At the DFT (LDA) level, Cs6O2ICl in P-6m2 shows a mean electron effective mass of 0.32 electron masses.
At the DFT-PBE level, an ultrathin sheet of W2SSe3 in P2/m (1L nanosheet) shows a mean electron effective mass of 0.45 electron masses.
According to r²SCAN+rVV10, a sheet of r-BN in R3m (2 layers) has a mean electron effective mass of 0.49 electron masses.
At the GLLB-SC level, an ultrathin sheet of ZrSe2 shows a mean electron effective mass of 0.41 electron masses.
According to DFT-PBEsol, SnGe2N4 in P21/m has a mean electron effective mass of 0.19 electron masses.
At the DFT-PBE level, LuAlGa2O6 in Cm shows a mean electron effective mass of 0.32 electron masses.
At the DFT-PBEsol level, Al5Ga3C2O8 in P1 shows a mean electron effective mass of 0.35 electron masses.
At the revPBE level, Ba4Zr2SnPbO12 in I4/mmm shows a mean electron effective mass of 0.25 electron masses.
At the PW91 level, MgZnSnO4 in Imma shows a mean electron effective mass of 0.21 electron masses.
At the DFT (LDA) level, an ultrathin sheet of 2H-WSSe (2 ML) shows a mean electron effective mass of 0.58 electron masses.
At the r²SCAN+D3(BJ) level, Cd2In3GaS8 in C2 shows a mean electron effective mass of 0.22 electron masses.
At the DFT-PBE level, Li2Ge2TaNbO10 in P21/m (remark: doubtful) shows a mean electron effective mass of 2.48 electron masses.